Q: What does PBE+D3(BJ) give for AlBN2 (P-6m2) (pressurized to 3 GPa)?
A: The change in volume is -8.364 %.

Q: What does r²SCANh give for Y3ScO6 (R3) (remark: doubtful: the step to a band edge, which was taken from another method's bands, may not hold here)?
A: The calculated band gap is 6.04 eV.

Task: estimate the PBEsol+U result for ordered PbHf0.5Ti0.5O3 (Pmm2).
Answer: volume 13.3 Å³/atom

Task: estimate the DFT (PBE) result for ordered Sn0.5Ge0.5OS (Cmmm).
Answer: density 4.991 g/cm³, mean distance to the nearest neighbour 2.150 Å, lattice constant a 6.666 Å, lattice constant b 8.427 Å, lattice constant c 3.405 Å and mean distance from the Sn site to its 4 nearest neighbours 2.143 Å

Q: What does HSE06@PBE give for Ga2LuAlO6 (R3)?
A: The calculated smallest direct gap is 5.645 eV.

Task: estimate the r2SCAN meta-GGA result for Sn2PbSi5 (P-42m).
Answer: volume 25.7 Å³/atom

Task: estimate the r2SCAN meta-GGA result for ordered Zn3Mo0.5W0.5N4 (Pm) (+0.5% equibiaxial strain in (010)).
Answer: calculated smallest direct gap 2.832 eV

Task: estimate the rVV10 result for Mo2S2SeTe (P3m1).
Answer: formation energy -0.63 eV/atom

Q: What does WC give for TiSiC2 (P3m1)?
A: The calculated band gap is 1.08 eV.

Task: estimate the DFT (PBE) result for Ba2SnTiO6 (Fm-3m).
Answer: calculated smallest direct gap 2.653 eV

Q: What does DFT (PBE) give for TaMoCN (R3m)?
A: The volume is 10.9 Å³/atom.

Q: What does optB88-vdW give for Cd2SSe (P3m1) (+1% biaxial strain in the (0001) plane, other dimensions held) (remark: doubtful: the differences between the cells may be largely numerical noise or rounding)?
A: The mean electron effective mass is 0.07 m_e.

Q: What does PBEsol0 give for Li2CuCl3 (P-3m1) (pressurized to 6 GPa)?
A: The calculated band gap is 5.67 eV.

Q: What does MACE-MPA-0 (machine-learned potential) give for CoPd2Mn (Cm)?
A: The bulk modulus is 137 GPa.

Q: What does r²SCAN+rVV10 give for ordered MoVS3.5Se0.5 (Pm) (uniaxial strain ∥ [001]: -1%)?
A: The net magnetic moment is 0.15 μB/atom.

Task: estimate the LAK result for lead dihydride (PbH2) (P4_12_12).
Answer: mean electron effective mass 0.46 m_e

Task: estimate the HSE06+D3(BJ)-ATM result for TiVO4 (C2/c).
Answer: net magnetic moment 0.17 μB/atom

Task: estimate the DFT (PBE) result for CrTaC2 (P4/mmm) (on the lattice of VTaC2).
Answer: net magnetic moment 0.56 μB/atom

Q: What does DFT-LDA give for ordered Cd0.5Zn0.5S0.5Se0.5 (Cm) (remark: doubtful: it includes the strain energy of another functional's geometry)?
A: The formation energy is -0.68 eV/atom.

Q: What does HSE06 hybrid DFT give for Si4C3Ge (P6_3mc) (uniaxial strain ∥ [0001]: -1.5%)?
A: The calculated band gap is 0.54 eV.

Q: What does PET-OMat-S+D3(BJ) (machine-learned potential) give for Ga2AlN3 (P63mc)?
A: The formation energy is -0.92 eV/atom.

Task: estimate the r2SCAN meta-GGA result for CdCu2 (I4/mmm).
Answer: volume 14.3 Å³/atom

Task: estimate the r2SCAN meta-GGA result for CaCdGeP2 (P6_3mc).
Answer: shear modulus (Hill average) 29.56 GPa, Young's modulus (Hill average) 75.35 GPa, elastic constant C11 103.0 GPa, elastic constant C12 32.77 GPa and elastic constant C13 34.77 GPa

Task: estimate the HSE06 hybrid DFT result for a nanosheet of ordered GaTe0.5Se0.5 (under an in-plane biaxial strain of +0.5%).
Answer: calculated smallest direct gap 1.979 eV